Simulation summary

Formula	Symmetry	Case	measured	Method	Calculated band gap E$_{g}$ [eV]
YCo$_{3}$B$_{2}$	P6/mmm, No. 191	under 15 GPa pressure	YCo3B2 (P6/mmm) at ambient pressure: band gap 0 eV (a metal, no gap)	HSEsol	0.0